PBE+D3(BJ) predicts that ZrWSe3Te in P3m1, No. 156 has a B_0 of 43 GPa.

PBE+D3(BJ) predicts that Hf2ZrS5Se in P3m1, No. 156 has a theoretical E_gap of 0.37 eV.

MEAM (force field) predicts that FePd in P63/mmc, No. 194 (+5.4% shear strain between [1-100] and [0001]) has an energy relative to the unstrained structure of 3.583 meV atom⁻¹ and a shear stress τ of 1.709 GPa.

PET-OMAD-S (machine-learned potential) predicts that 6H-Ba4Ta2O9 in P63/m, No. 176 (+2.4% biaxial strain in the (0001) plane, other dimensions held) (remark: without LO-TO splitting) has a highest phonon wavenumber at q = 0 (without LO–TO splitting) of 748 1/cm.

LAK gives Y3Ru in Pnma (-3% biaxial strain in the (001) plane) an energy relative to the unstrained structure of 16.58 meV atom⁻¹ and a half-trace of the in-plane stress tensor (compression negative) of -2.989 GPa.

PBE gives RuIr4Co3 in P2, No. 3 (+4.5% shear strain between [001] and [010]) (remark: doubtful) an energy relative to the unstrained structure of 14.76 meV atom⁻¹ and a shear stress τ of 7.913 GPa.

revPBE+D3 predicts that RbKBrI in P4/mmm, No. 123 has a lowest Γ-point phonon frequency excluding acoustic modes (imaginary reported as negative) of 26.77 1/cm.

HSE06@PBE predicts that a sheet of BiSbS3 has a theoretical E_gap of 1.30 eV.